Measurements on FeAs (MnP type, Pnma) find an ordered moment of 0.5 μB (for Fe, double helix magnetic order).
Q: What does DFT-LDA give for FeAs [P6$_{3}$/mmc]?
A: The near-Fermi-level density of states (DOS, window half-width ≈ 0.2 eV) is 0.956 states/eV per atom, the Fermi-surface average of v$_{F}$ is 3.134 10⁵ m/s, the spin polarisation near the Fermi level is -35.13 % and the maximum local spin moment is 0.908 μB.

Measurements on Fe0.5Ni0.5 (alloy, Fm-3m) find an ordered moment of 2.54 μB (single crystal, for Fe, 300 K, disordered, neutron scattering).
Q: What does revTPSS give for FeNi [R-3m]?
A: The near-Fermi-level density of states (DOS, window half-width ≈ 0.2 eV) is 0.924 states/eV per atom, the Fermi-surface average of v$_{F}$ is 3.459 10⁵ m/s, the spin polarisation near the Fermi level is -65.96 % and the maximum local spin moment is 2.623 μB.

Q: What does WC give for Pd [Im-3m]?
A: The near-Fermi-level density of states (DOS, window half-width ≈ 0.2 eV) is 1.289 states/eV per atom and the Fermi-surface average of v$_{F}$ is 4.770 10⁵ m/s.

Q: What does BLYP give for Cu$_{6}$SnSb [Pmm2] (uniaxial [001] strain of -1.5%) (remark: doubtful: it relaxed to a cell whose proportions differ from the given one's by over 8%)?
A: The near-Fermi-level density of states (DOS, window half-width ≈ 0.2 eV) is 0.276 states/eV per atom, the energy relative to the unstrained structure is 0.390 meV atom⁻¹ and the tension-positive uniaxial stress is -0.434 GPa.

Task: estimate the GGA-PBE result for NbP [P-6m2].
Answer: near-Fermi-level density of states (DOS, window half-width ≈ 0.2 eV) 0.277 states/eV per atom and Fermi-surface average of v$_{F}$ 3.014 10⁵ m/s

Q: What does r2SCAN+D3(BJ) give for CuO$_{2}$ [Cmcm] (pressure: 5 GPa)?
A: The near-Fermi-level density of states (DOS, window half-width ≈ 0.2 eV) is 0.792 states/eV per atom.

Task: estimate the r²SCAN result for full-Heusler CrCo$_{2}$Al ((111) biaxial strain, ε = +1.5%).
Answer: near-Fermi-level density of states (DOS, window half-width ≈ 0.2 eV) 0.607 states/eV per atom, Fermi-surface average of v$_{F}$ 2.091 10⁵ m/s, spin polarisation near the Fermi level 91.61 % and maximum local spin moment 1.638 μB

Task: estimate the PBE+D3(BJ) result for NiZnNBr [R3m] (remark: not the ground state).
Answer: near-Fermi-level density of states (DOS, window half-width ≈ 0.2 eV) 0.298 states/eV per atom, Fermi-surface average of v$_{F}$ 2.435 10⁵ m/s, spin polarisation near the Fermi level -17.15 % and maximum local spin moment 1.270 μB

Task: estimate the LAK result for Ta$_{3}$WN$_{4}$ [Imm2] ((010) biaxial strain, ε = +2%).
Answer: near-Fermi-level density of states (DOS, window half-width ≈ 0.2 eV) 0.255 states/eV per atom

Task: estimate the r²SCAN result for TaNbVC2 [R3m] (+1.5% uniaxial strain along [0001]).
Answer: near-Fermi-level density of states (DOS, window half-width ≈ 0.2 eV) 0.385 states/eV per atom, energy relative to the unstrained structure 3.253 meV atom⁻¹ and tension-positive uniaxial stress 5.685 GPa

Q: What does GGA-PBEsol give for In$_{2}$NiSn [Fm-3m]?
A: The near-Fermi-level density of states (DOS, window half-width ≈ 0.2 eV) is 0.580 states/eV per atom and the Fermi-surface average of v$_{F}$ is 5.725 10⁵ m/s.

Q: What does GGA-PBEsol give for Cu$_{2}$NiSn [F-43m] (pressure: 10 GPa)?
A: The near-Fermi-level density of states (DOS, window half-width ≈ 0.2 eV) is 0.348 states/eV per atom and the Fermi-surface average of v$_{F}$ is 9.069 10⁵ m/s.